[HSE] anhydrous carnotite (KUVO6): calculated energy gap = 3.8 eV
[HSE] Ba2 Fe1 Mn1 O12 Sr2 Ta1 W1 (Cc, no. 9): calculated energy gap = 1.7 eV
[r²SCANh] LiMoS2 (P-1): calculated energy gap = 1.6 eV
[HSE] Mn1 O3 Tc1 (R32, no. 155): calculated energy gap = 2.6 eV
[r²SCAN] Mo1 Nb1 Ti2 (Pmmm, no. 47): calculated energy gap = 0.0 eV
[r²SCAN] Al1 In1 N4 Zn3 (Pca21, no. 29): calculated energy gap = 0.0 eV
[r²SCAN] Ba4 Hf5 Li2 O23 Ta6 (P-3m1, no. 164): calculated energy gap = 0.4 eV
[r²SCAN+rVV10] ZrCoNi2P (I-4m2): calculated energy gap = 0.0 eV
[HSE] Bi2 Mn2 O3 S2 (I4/mmm, no. 139): calculated energy gap = 0.8 eV
[r²SCAN] Hf2 N4 V1 (P4/nmm, no. 129): calculated energy gap = 0.0 eV
[HSE] Al2 Ni1 O6 Si1 (R3, no. 146): calculated energy gap = 5.7 eV
[HSE] Li2 Ni1 O12 P4 (Pnma, no. 62): calculated energy gap = 5.8 eV
[r²SCAN] Na4CuHgO3 (P4/mmm): calculated energy gap = 0.0 eV
[r²SCAN+rVV10] Cr1 Mo5 Te6 (Pm, no. 6): calculated energy gap = 0.1 eV
[TASK] Mg1 S4 Sm2 (Fd-3m, no. 227) (remark: 4f levels left out): calculated energy gap = 3.0 eV
[HSE] Pb1 Sn3 Te4 (Pm-3m, no. 221) (remark: without spin-orbit coupling): calculated energy gap = 0.2 eV